First-principles data

According to PBEsol, rhombohedral InAlMgO<sub>4</sub> (R3m, rhombohedral) has a formation energy per atom of -2.50 eV/atom.